Formula, Symmetry, Case, Theory, Remark, Result
beta-gallium sesquioxide, C2/m, "substitutional Sr on the Ga site (Sr_Ga), charge 0, spin 1/2, on the Ga site with 6 O at a mean 2.00 Å, about C1 symmetry, nucleus: Ga with 6 O at 1.93 to 2.09 Å, 2.09 Å from the atom with the most spin", PBEsol on HSE06 geometries, "a lower, rearranged state exists; the sign means little, as η is near 1", quadrupole coupling eQVzz/h of ⁶⁹Ga -13.1 MHz
wurtzite GaN, P63mc, "Fe on Ga's site next to Li on Ga's site, charge 0, spin 5/2, about C1 symmetry, nucleus: Ga with 4 N at 1.94 to 1.95 Å, 3.21 Å from the atom with the most spin", r2SCAN on HSE06 geometries, the ground state is unsure; may be spin-contaminated, quadrupole coupling eQVzz/h of ⁶⁹Ga 8.06 MHz; net spin on the atom (in its Voronoi cell) 0.020 electrons
InGaZnO4, P2/m, "Ir on Ga's site, Ga and Zn ordered in rows, charge 0, spin 1, about Cs symmetry, nucleus: Ga with 5 O at 1.91 to 2.04 Å, 3.12 Å from the atom with the most spin", HSE06 hybrid DFT, -, quadrupole coupling eQVzz/h of ⁶⁹Ga 11.2 MHz; field-gradient asymmetry η 0.32; net spin on the atom (in its Voronoi cell) -0.002 electrons; net s spin on the atom (in its PAW sphere) -0.002 electrons; net p spin on the atom (in its PAW sphere) -0.001 electrons
α-Al2O3, R-3c, "Ga on Al's site next to La on Al's site, charge +1, spin 1/2, about C1 symmetry, nucleus: Ga with 5 O at 1.82 to 2.12 Å, part of the defect, 2.36 Å from the atom with the most spin", PBEsol on HSE06 geometries, -, quadrupole coupling eQVzz/h of ⁶⁹Ga 26.3 MHz; net spin on the atom (in its Voronoi cell) -0.002 electrons
hafnium zirconate, Pc, "Ga-W pair (Ga_Hf–W_Hf), polar orthorhombic phase, Hf and Zr in alternate (001) planes, charge -1, spin 1, about C1 symmetry, nucleus: Ga with 5 O at 1.94 to 2.09 Å, part of the defect, 3.65 Å from the atom with the most spin", PBEsol on HSE06 geometries, -, quadrupole coupling eQVzz/h of ⁶⁹Ga 8.64 MHz; net spin on the atom (in its Voronoi cell) 0.011 electrons